At the PW91 level, monoclinic Fe$_2$Co$_2$Pd$_3$Ni (P2/m) (+1.6% biaxial strain parallel to (001)) shows a net magnetization of 1.44 μB per atom. At the GFN1-xTB (tight binding) level, hexagonal TaW$_2$MoS$_8$ (P-6m2) (+1% biaxial strain parallel to (0001)) shows an average volume per atom of 17.4 Å^3/atom. According to PBE, In2AuSn (P3m1) (on the lattice of In2CuSn) has a nearest-neighbor distance averaged over all atoms of 2.942 angstrom and a ⟨d$_{NN}$⟩ (Au site, 6-fold coordination) of 2.857 angstrom. At the r2SCAN level, monoclinic Ga$_4$Al$_3$As$_7$ (Cm) (48% unlike-species pairs, Cm ordering) shows an average volume per atom of 22.8 Å^3/atom.